At the r²SCAN level, monoclinic Sr6RhRu2O12 [C2/m] shows a largest sphere-integrated spin magnetisation of 1.16 μ_B.

According to r²SCAN, orthorhombic LiLaPu2N4 [Cmcm] has a Fermi-level DOS projected onto La 5d orbitals (per eV per La atom) of 0.021, a Fermi-level DOS projected onto La 4f orbitals (per eV per La atom) of 0.004, a Fermi-level DOS projected onto Pu 6d orbitals (per eV per Pu atom) of 0.013, a Fermi-level DOS projected onto Pu 5f orbitals (per eV per Pu atom) of 0.11 and a Fermi-level DOS projected onto N 2p orbitals (per eV per N atom) of 0.006.

According to r2SCAN+rVV10, rhombohedral Pt3Au3Te8 [R-3m] has a first-neighbor distance r(Pt–Te) of 2.70 angstrom and a first-neighbor distance r(Au–Te) of 2.71 angstrom.

At the r2SCAN + spin-orbit coupling level, BaY2O4 [Fd-3m] shows an energy separation of the spin-split valence bands of 0.00 meV, a valence-band spin-splitting strength αv of 0.00 eV Å, a spin splitting of the conduction band of 0.00 meV and a linear spin-splitting coefficient of the conduction band of 0.00 eV Å.